Compound; Symmetry; System; Functional; Formation energy [eV]
MgZn; P6₃/mmc; neutral antisite zinc on the magnesium sublattice (Zn_Mg) (6-fold site), 36-site supercell, μ_Zn at the Zn-rich limit; MACE-MPA-0 (machine-learned potential); -0.41